1. In2Mg3S6 (R3, #146): r2SCAN+rVV10 formation energy from the elements -1.21 eV per atom
2. ZnScGaO4 (R3m): r²SCAN formation energy from the elements -2.58 eV per atom